{"compound": "CoInTeSe", "space_group": "P3m1, No. 156", "method": "LDA", "density [g/cm³]": 7.488, "mean distance to the nearest neighbour [Å]": 2.575, "lattice constant a [Å]": 3.692, "lattice constant c [Å]": 7.143, "mean distance from the In site to its 7 nearest neighbours [Å]": 3.190}